Simulation summary

r2SCAN+rVV10 predicts that GdHg7Zn8PSe8S7 (Cm, No. 8) (remark: the magnetic order is undecided) has a largest atomic moment of 6.96 μB, a magnetisation of 0.11 T and a lead of parallel spins over the best other order of 0.0 meV per magnetic atom.
r2SCAN+rVV10 predicts that Ta3WS8 (Pma2, No. 28) (remark: the magnetic order is undecided) has a largest atomic moment of 0.30 μB, a magnetisation of 0.00 T, a size of the spin polarisation at Fermi level of 0.00 % and a lead of parallel spins over the best other order of 0.0 meV per magnetic atom.
HSE06 gives V3(PO4)2 (Cmce) (remark: the magnetic order is undecided) a largest atomic moment of 2.19 μB, a magnetisation of 0.00 T and a lead of parallel spins over the best other order of -216 meV per magnetic atom.
r2SCAN+U predicts that Li4Mg2Mn2Sc3AlO12 (C2, No. 5) has a largest atomic moment of 4.21 μB and a lead of parallel spins over the best other order of -1 meV per magnetic atom.
r2SCAN+U gives CsNaMnAs2O6 (P21, No. 4) a largest atomic moment of 4.09 μB, a magnetisation of 0.00 T and a lead of parallel spins over the best other order of -2.9 meV per magnetic atom.